Calculated properties

crystal & case & method & remark & segregation energy relative to a substitutional site in bulk Al3Sc (negative = favorable segregation) [eV] \\
\hline
Zn on the Al sublattice at the Σ5 (210)[001] symmetric tilt GB of Cu3Au-type Al3Sc & substituting on the most open Al site, one solute atom per 1.12 nm² & DFT-r2SCAN & not checked against measurements & -0.28 \\